Computed values

| Crystal | Space group | Case | Method | Result |
|---|---|---|---|---|
| CsTiO6Cl | P312 | +1.2% biaxial strain in the (0001) plane | DFT-LDA | strain energy 2.961 meV per atom; half-trace of the in-plane stress tensor (compression negative) 2.977 GPa |
| Zr3S4Te2 | P3m1 | - | HSE06+D3(BJ) | elastic tensor component C33 58.83 GPa; elastic tensor component C44 17.30 GPa; Hill-averaged Poisson ratio 0.217 |
| HfNi5 | Cmmm | - | r²SCAN | density of states within about 0.2 eV of the Fermi energy 0.996 states/eV per atom |
| HfSn2S5Se | Cm | -4.5% strain along [001], no Poisson relaxation | evGW0@PBEsol | computed bandgap 1.49 eV |
| Rb2ZrBr6 | I4/m | - | r²SCAN | formation energy from the elements -1.99 eV/atom |
| InGa2Sn | P4/mmm | - | WC | formation energy from the elements 0.03 eV/atom |
| InSiS3 | P-31m | - | DFT-LDA | volume per atom 20.8 Å3/atom |
| In5GaP4Sb2 | C222 | +1% strain along [010], no Poisson relaxation | GGA-PBEsol | lowest ω_opt(Γ) (< 0 if imaginary) 43.43 1/cm |
| Pb2SrHf2O7 | I4/mmm | - | WC | conduction-band effective mass 0.62 m_0 |
| GaBr2I | C2/m | - | r2SCAN+rVV10 | volume per atom 32.8 Å3/atom |
| BeZn2STe2 | P63mc | - | SCAN | conduction-band effective mass 0.18 m_0 |
| Pd3Co2CuIn6 | R-3 | - | HSE | density of states within about 0.4 eV of the Fermi energy 0.374 states/eV per atom |